First-principles data

crystal & space group & theory & result \\
\hline
rhombohedral Sc2RuAl3 & R-3m & DFT-r2SCAN & interband ε2 (3 eV) 11; interband ε2 (5 eV) 7.9 \\
tetragonal CeOF2 & P4/mmm & DFT-r2SCAN & hole mass (in the ab plane) 18 m_e; hole mass (along c) 0.45 m_e \\
orthorhombic Na2AgAs & Cmcm & DFT-r2SCAN & calculated band gap 1.0 eV \\
ScMg3Pd2 & Fd-3m & DFT-r2SCAN & volume 19 Å³ per atom \\